At the r²SCAN level, LaBiF6 in Amm2 shows a NLO coefficient d_powder of 0.61 pm/V, a maximum SHG coefficient d for parallel pump and harmonic polarizations of 0.79 pm/V and a Miller coefficient of 0.071 pm/V.